First-principles data

reaction IrO2H(g) → IrO2(g) + H(g) by ωB97M-V//ωB97X-D3(BJ) (remark: not checked against measurements) → bond dissociation energy at 0 K 3.40 eV
gas-phase dissociation GaMe(O2CH) → Ga(O2CH) + CH3 by r2SCAN-D4//ωB97X-D3(BJ) (remark: not checked against measurements) → bond dissociation energy at 0 K 1.09 eV
the gas-phase dissociation GeF(OH)3 → Ge(OH)3 + F by B2GP-PLYP-D3(BJ)//ωB97X-D3(BJ) (remark: not checked against measurements) → bond dissociation energy at 0 K 5.48 eV
gas-phase dissociation La(iPrCp)2 → La(iPrCp) + iPrCp by PBE0-D3(BJ)//ωB97X-D3(BJ) (remark: not checked against measurements; a ground state's spin is unsure) → bond dissociation energy at 0 K 4.17 eV
the gas-phase dissociation AsOCl2 → AsCl2 + O by PBE0-D3(BJ)//ωB97X-D3(BJ) (remark: not checked against measurements) → bond dissociation energy at 0 K 3.24 eV
the gas-phase dissociation SiH2Br → SiH2 + Br by B2GP-PLYP-D3(BJ)//ωB97X-D3(BJ) (remark: not checked against measurements) → bond dissociation energy at 0 K 3.05 eV
gas-phase dissociation TiCl3(StBu) → TiCl2(StBu) + Cl by r2SCAN-D4//ωB97X-D3(BJ) (remark: not checked against measurements) → bond dissociation energy at 0 K 4.28 eV
gas-phase dissociation Zr(MeCp)2Me → Zr(MeCp)2 + CH3 by B2GP-PLYP-D3(BJ)//ωB97X-D3(BJ) (remark: not checked against measurements) → bond dissociation energy at 0 K 3.00 eV